Calculated properties

Ag vacancy in AgInTeSe (space group Cc) was studied in r2SCAN+rVV10 with HSE06 band edges, where its transition level above valence band (0/-1) equals 0.04 eV and its transition level below conduction band (0/-1) equals 0.88 eV.
A neutral oxygen vacancy defect (VO) in YTa7O19 (yttrium heptatantalate) (space group P-6c2) (Wyck. 4h, x/a = 1/3, y/b = 2/3, z/c = 0.17, O-rich chemical potentials) was studied in r2SCAN, where its unrelaxed formation energy equals 5.57 eV and its change of net moment equals 0.0 μB.
A bismuth vacancy defect (VBi) in bismuth molybdenum oxide (Bi10Mo3O24) (space group C2) (Wyckoff position 4c at (0.24, 0.48, 0.81)) was studied in r2SCAN with HSE06 band edges (remark: further charges may be stable), where its unpaired electrons (charge +1) equals 2 and its unpaired electrons (charge -3) equals 0.00.
Within r2SCAN with HSE06 band edges, Ca vacancy in Ca2GeSiN4 (space group I-4) (site 2c at 0 0.5 0.25) is found to have a zero phonon line (electron capture at charge -1) of 3.96 eV, a relaxation energy (electron capture at charge -1) of 0.77 eV, a mean phonon energy (electron capture at charge -1) of 64 meV, a lower bound on the Huang Rhys factor (electron capture at charge -1) of 12.0, a classical barrier to nonradiative capture (electron capture at charge -1) of 3.32 eV and an emission peak if radiative (electron capture at charge -1) of 3.19 eV.
Within HSE06, the (101) surface of beta-CdP2 (space group P43212) (ending in Cd (out of CdP) over P (out of CdP) and P, from the bulk band edges) is found to have an electron affinity of 3.2 eV.
BaCa3Pd intermetallic (space group I4mm) was studied in r2SCAN+rVV10, where its volume equals 39 Å³/atom.
the B2 LaHg (110) surface (LaHg-terminated, with LaHg beneath) was studied in r2SCAN, where its work function equals 3.0 eV.
the Ruddlesden-Popper strontium orthotitanate (110) surface (terminated by a half layer of O, with Sr2TiO2 beneath, from the bulk band edges) was studied in HSE06, where its ionization energy equals 6.5 eV.
A bismuth interstitial (Bi(i)) in orthorhombic bismuth triborate was studied in r2SCAN with HSE06 band edges, where its unpaired electrons (charge +5) equals 0.00, its unpaired electrons (charge +4) equals 1, its unpaired electrons (charge +3) equals 0.00, its unpaired electrons (charge +1) equals 0.00, its unpaired electrons (charge 0) equals 1 and its unpaired electrons (charge -1) equals 0.00.
Interstitial H next to interstitial O in beta-Si3N4 (space group P63/m) was studied in HSE06 (remark: the host may rearrange around O_i(-2)), where its binding energy (positive if they attract) (H_i(-1) + O_i(-2) → H_i–O_i(-3)) equals -0.65 eV.
Within r2SCAN, the (010) facet of strontium tantalum oxide (Sr5Ta5O17) (space group Pnnm) (Sr-terminated, with O beneath) is found to have a surface energy of 0.6 J/m2.
A substitutional aluminum impurity at the germanium site (AlGe) in α-germanium telluride (space group R3m) was studied in r2SCAN+rVV10 with HSE06 band edges, where its unpaired electrons (charge +1) equals 0.00, its unpaired electrons (charge 0) equals 1 and its unpaired electrons (charge -1) equals 0.00.